First-principles data

With r²SCAN, we obtain for tetragonal Zr-Pd-Ag compound ZrPd5Ag2 in No. 139 an a-axis lattice constant of 4.071 angstrom, a lattice parameter c of 15.55 angstrom, a crystallographic density D_x of 10.81 g/cm³ and a mean nearest-neighbour distance of 2.797 angstrom.

With r²SCAN, we obtain for orthorhombic W-Mo-Ru-Co compound WMoRuCo5 in No. 38 an a-axis lattice constant of 4.103 angstrom, a b-axis lattice constant of 5.130 angstrom, a lattice parameter c of 8.909 angstrom, a crystallographic density D_x of 11.96 g/cm³ and a mean nearest-neighbour distance of 2.498 angstrom.